Computed values

crystal & space group & theory & result \\
\hline
Hf$_6$RuAs$_2$ & P$\bar{6}$2m, #189 & r2SCAN & occupation n_4p per As atom 3.7; occupied As 4p band centre relative to E$_F$ -4.15 eV \\
Ba$_2$MnPt$_4$Ga$_3$ & P$\bar{4}$m2, #115 & r2SCAN & occupation n_5p per Ba atom 5.9; occupied Ba 5p band centre relative to E$_F$ -13.35 eV; occupation n_3d per Mn atom 5.4; occupied Mn 3d band centre relative to E$_F$ -3.51 eV; occupation n_5d per Pt atom 9.1; occupied Pt 5d band centre relative to E$_F$ -3.36 eV \\